Hf<sub>2</sub>TiS<sub>2</sub>Se<sub>4</sub> (P3m1, #156)
functional: r2SCAN+D3(BJ)
volume: 23 Å³ per atom

Si5Se7 (C2/m)
functional: PET-OMat-S (machine-learned potential)
remark: doubtful: it relaxed to a cell whose proportions differ from the given one's by over 8%
volume: 23 Å³ per atom

Cd<sub>3</sub>Be<sub>5</sub>S<sub>4</sub>Se<sub>4</sub> (P3m1, #156)
functional: r2SCAN+D4
volume: 19 Å³ per atom

C7H8O2Te (P-1), -0.75% uniaxial strain along [010]
functional: r2SCAN+rVV10
volume: 10 Å³ per atom